Computed values

Within HSE06 hybrid DFT, Al₂CaO₄ in P6₃22 is found to have a calculated electronic band gap of 4.82 eV. Within DFT (PBEsol), NbTcZr in I4mm is found to have a 300 K nanowire resistivity for a square cross section 8 nm on a side of 16.9 μΩ-cm. GaO₅ScSr₂ in Ima2 was studied in r2SCAN meta-GGA, where its BTE-calculated LTC along the a axis at 300 K using r2SCAN equals 3.04 W m-1 K-1, its κL along b at 300 K (r2SCAN, phonon BTE) equals 3.16 W m-1 K-1, its c-axis lattice thermal conductivity at 300 K from the Boltzmann transport equation with r2SCAN equals 3.18 W m-1 K-1, its cutoff MFP giving half of the total lattice thermal conductivity at 300 K by the BTE with the r2SCAN meta-GGA equals 31.1 nm, its isotopically pure average lattice thermal conductivity at 300 K (r2SCAN, BTE) equals 3.13 W m-1 K-1 and its relative weight of four-phonon processes in the scattering of heat-conducting phonons at 300 K (r2SCAN Boltzmann transport) equals 10.1 %. Within the Boltzmann equation for a metal (r2SCAN, scaled by Ziman's formula, with PBEsol's spin-orbit correction), Hf4C3O in Cmmm is found to have a phonon-limited resistivity at 77 K from the Ziman formula (r2SCAN, including any spin-orbit correction) of 1.56 μΩ-cm.